Computed values

Crystal & Symmetry & Case & Theory & Remark & Result \\
\hline
mercury tin selenide HgSnSe$_2$ & P4/mmm & - & PBEsol & - & density of electronic states g(E) within roughly 0.2 eV on either side of the Fermi level 0.258 states/eV per atom; mean Fermi velocity ⟨v$_F$⟩ 7.983 10⁵ m/s; Hill shear modulus 23.06 GPa; modulus of elasticity (Hill average) 61.61 GPa; elastic constant C$_{11}$ 91.21 GPa; elastic constant C$_{12}$ 61.60 GPa \\
lanthanum palladium copper germanide La$_2$PdCuGe$_2$ & P$\bar{6}$m2 & uniaxial strain ∥ [1$\bar{1}$00]: +2.4%, transverse dimensions constant & r2SCAN+SOC & - & density of electronic states g(E) within roughly 0.2 eV on either side of the Fermi level 0.557 states/eV per atom; strain energy per atom 6.213 meV/atom; axial stress under uniaxial loading (tensile positive) 3.530 GPa \\
LaTi2Zn & P4mm & - & rev-vdW-DF2 & - & density of electronic states g(E) within roughly 0.2 eV on either side of the Fermi level 1.134 states/eV per atom; mean Fermi velocity ⟨v$_F$⟩ 2.931 10⁵ m/s \\
FeIr$_7$ intermetallic & Fm$\bar{3}$m & - & HSE06 & not the ground state; doubtful & density of electronic states g(E) within roughly 0.2 eV on either side of the Fermi level 0.636 states/eV per atom \\
MgAgZn2 & I4/mmm & - & r²SCAN & - & density of electronic states g(E) within roughly 0.2 eV on either side of the Fermi level 0.247 states/eV per atom; mean Fermi velocity ⟨v$_F$⟩ 10.78 10⁵ m/s; Drude ħω_p (rms average over x, y and z) 7.468 eV; intraband plasma energy for polarisation parallel to the basal plane 8.065 eV; c-axis Drude plasma frequency 6.101 eV; direction-averaged ρλ 11.25 10⁻¹⁶ Ω m² \\
TiMoSi$_3$C$_5$ & P3m1 & -1% equibiaxial strain in (0001) & r²SCAN & - & density of electronic states g(E) within roughly 0.2 eV on either side of the Fermi level 0.302 states/eV per atom; strain energy per atom 3.418 meV/atom; average in-plane stress (tensile positive) -4.804 GPa \\
CoTeI & Pmmn & under uniaxial strain of +0.8% in the [100] direction & OFR2 & - & density of electronic states g(E) within roughly 0.2 eV on either side of the Fermi level 0.402 states/eV per atom \\
Ga$_2$Se$_2$Te & R$\bar{3}$m & +1% equibiaxial strain in (0001) & SCAN & - & density of electronic states g(E) within roughly 0.2 eV on either side of the Fermi level 0.279 states/eV per atom \\
PtNiCuAl$_3$ intermetallic & P3m1 & - & LDA & - & density of electronic states g(E) within roughly 0.2 eV on either side of the Fermi level 0.240 states/eV per atom \\
Nb$_2$Mo$_3$Al intermetallic & R$\bar{3}$m & - & WC & - & density of electronic states g(E) within roughly 0.2 eV on either side of the Fermi level 0.497 states/eV per atom \\
Pb$_2$AsI & R$\bar{3}$m & - & r2SCAN+rVV10+SOC & - & density of electronic states g(E) within roughly 0.2 eV on either side of the Fermi level 0.069 states/eV per atom \\
CaCuRuSi2 & I-4m2 & - & r2SCAN-L & - & density of electronic states g(E) within roughly 0.2 eV on either side of the Fermi level 0.558 states/eV per atom \\
PbGe3Si & Imm2 & -3% uniaxial strain along [010] & HSE06 & - & density of electronic states g(E) within roughly 0.2 eV on either side of the Fermi level 0.040 states/eV per atom; strain energy per atom 7.800 meV/atom; axial stress under uniaxial loading (tensile positive) -3.293 GPa \\
molybdenum carbide Mo$_2$C & P$\bar{3}$1m & - & r²SCAN & - & density of electronic states g(E) within roughly 0.2 eV on either side of the Fermi level 0.635 states/eV per atom \\
Ca$_3$AgGa$_2$ intermetallic & P4/mmm & - & PBEsol & - & density of electronic states g(E) within roughly 0.2 eV on either side of the Fermi level 0.478 states/eV per atom; Drude ħω_p (rms average over x, y and z) 5.523 eV; intraband plasma energy for polarisation parallel to the basal plane 5.825 eV; c-axis Drude plasma frequency 4.862 eV; direction-averaged ρλ 12.71 10⁻¹⁶ Ω m²; ρλ figure of merit for basal-plane transport 11.16 10⁻¹⁶ Ω m² \\
rubidium palladium fluoride Rb$_2$PdF$_5$ & P4/mmm & pressure: 2.5 GPa & HSE12s & - & density of electronic states g(E) within roughly 0.2 eV on either side of the Fermi level 0.053 states/eV per atom \\
scandium manganese silicide ScMn$_2$Si$_2$ & I4/mmm & - & PBEsol+SOC & - & density of electronic states g(E) within roughly 0.2 eV on either side of the Fermi level 0.586 states/eV per atom; largest local magnetic moment (spin contribution) 1.778 Bohr magnetons; maximum absolute m$_{orb}$ over all atomic sites 0.026 Bohr magnetons \\
AuPt intermetallic & P$\bar{6}$m2 & - & HSE12s & - & density of electronic states g(E) within roughly 0.2 eV on either side of the Fermi level 0.567 states/eV per atom; mean Fermi velocity ⟨v$_F$⟩ 5.792 10⁵ m/s \\
WMoGa intermetallic & I4mm & - & vdW-DF3-opt2 & - & density of electronic states g(E) within roughly 0.2 eV on either side of the Fermi level 0.830 states/eV per atom; mean Fermi velocity ⟨v$_F$⟩ 3.422 10⁵ m/s \\
Ba$_2$ZnIn$_3$ intermetallic & Cm & fixed Ba$_2$MgIn$_3$ cell & vdW-DF-C09 & - & density of electronic states g(E) within roughly 0.2 eV on either side of the Fermi level 0.518 states/eV per atom \\
MgPtPd$_2$ intermetallic & P4/mmm & biaxially strained by +2% in the (001) plane, cell otherwise fixed & vdW-DF-cx & - & density of electronic states g(E) within roughly 0.2 eV on either side of the Fermi level 0.970 states/eV per atom; mean Fermi velocity ⟨v$_F$⟩ 3.613 10⁵ m/s; strain energy per atom 11.68 meV/atom; average in-plane stress (tensile positive) 5.969 GPa \\
scandium oxide ScO$_2$ & P$\bar{1}$ & under uniaxial strain of +3% in the [001] direction & PBEsol & - & density of electronic states g(E) within roughly 0.2 eV on either side of the Fermi level 0.303 states/eV per atom; strain energy per atom 3.879 meV/atom; axial stress under uniaxial loading (tensile positive) 3.820 GPa \\
Ge$_6$SiC & P3m1 & biaxially strained by +1.5% in the (0001) plane, cell otherwise fixed & GFN1-xTB (tight binding) & - & density of electronic states g(E) within roughly 0.2 eV on either side of the Fermi level 0.140 states/eV per atom; strain energy per atom 6.400 meV/atom; average in-plane stress (tensile positive) 3.036 GPa \\
niobium ruthenium silicide NbRuSi & I4mm & - & HSE06 & - & density of electronic states g(E) within roughly 0.2 eV on either side of the Fermi level 0.459 states/eV per atom; mean Fermi velocity ⟨v$_F$⟩ 4.986 10⁵ m/s \\
PtAgCu$_3$ intermetallic & R3m & fixed NiAgCu$_3$ cell & PBEsol & - & density of electronic states g(E) within roughly 0.2 eV on either side of the Fermi level 0.309 states/eV per atom \\
La$_2$GaNiB$_2$N$_2$ & P$\bar{4}$m2 & - & HISS+SOC & - & density of electronic states g(E) within roughly 0.2 eV on either side of the Fermi level 0.237 states/eV per atom \\
Mn$_3$PtN antiperovskite & - & - & optB88-vdW+SOC & not the ground state & density of electronic states g(E) within roughly 0.2 eV on either side of the Fermi level 0.852 states/eV per atom; largest local magnetic moment (spin contribution) 3.090 Bohr magnetons; maximum absolute m$_{orb}$ over all atomic sites 0.071 Bohr magnetons \\
Pt3TeS3Se2 & Cm & - & TPSS & - & density of electronic states g(E) within roughly 0.2 eV on either side of the Fermi level 0.161 states/eV per atom \\
yttrium platinum boride YPt$_6$B$_2$ & P6/mmm & - & r²SCAN & - & density of electronic states g(E) within roughly 0.2 eV on either side of the Fermi level 0.271 states/eV per atom \\
Au$_4$Al intermetallic & C2/m & fixed Zn$_4$Al cell & HSE06 & - & density of electronic states g(E) within roughly 0.2 eV on either side of the Fermi level 0.226 states/eV per atom \\
LaYGa$_2$ intermetallic & Amm2 & - & LDA & - & density of electronic states g(E) within roughly 0.2 eV on either side of the Fermi level 0.790 states/eV per atom; mean Fermi velocity ⟨v$_F$⟩ 2.487 10⁵ m/s \\
V5Si & Cmmm & at 1.5 GPa & HISS & - & density of electronic states g(E) within roughly 0.2 eV on either side of the Fermi level 0.477 states/eV per atom \\